Task: estimate the PET-OMAD-S (machine-learned potential) result for ScAuGe (space group F-43m, #216) (uniaxial ε_[111] = +1.6%, ε<sub>⊥</sub> = 0).
Answer: energy relative to the unstrained cell 2.790 meV/atom and uniaxial stress, positive in tension 2.782 GPa